DFT results

Formula	Symmetry	System	Method	Remark	Surface energy [J m-2]
Zn6Nd2Ge3 (21-31)	P-62m, no. 189	-	r2SCAN	-	1.11
IrRuZrEr (110)	F-43m, no. 216	-	r2SCAN	-	1.86
Heusler Cu2HfAl	Fm-3m	(331) surface	PBEsol	-	2.08
ZnTa2O6	Pbcn	(001) surface	r2SCAN	-	1.28
Zr4O5N2 (122)	Aea2, no. 41	-	r2SCAN	-	1.27
CaWO4	C2/m	(110) surface	r2SCAN	-	0.27
Rh4Si3As (110)	Cmc21, no. 36	-	r2SCAN	-	1.38
CdAs2	I4122	(411) surface	r2SCAN	-	0.55
AgGe2P3	Cmc21	(111) surface	r2SCAN+rVV10	perhaps lowered by a distortion	0.75
AuMg2 (10-10)	P6222, no. 180	-	r2SCAN	-	0.82
NF3 (210)	Pnma, no. 62	-	r2SCAN+rVV10	-	0.08
Nb9Zr (001)	P4/m, no. 83	-	r2SCAN	-	2.28